{"compound": "bcc Mo Σ23 asymmetric GB (40.5°, (5 1̄4 3)/(5̄ 1̄3 6)) with an interstitial O atom", "system": "site ranked 1 of 86 from the most stable by a learned potential, 0.66 solute atoms per nm²", "method": "DFT (PBEsol)", "remark": "not checked against measurements", "segregation energy, E_seg = E(segregated) − E(most stable site in bulk Mo) [eV]": -2.44}